First-principles data

Q: What does HSE06@PBE give for PbHg2MgS4 (P3m1)?
A: The theoretical band gap is 1.35 eV.

Task: estimate the LAK result for IrSrBaO4 (I4mm).
Answer: DOS within ~0.2 eV of E_F 0.297 states/eV per atom and near-E_F spin polarization -85.78 %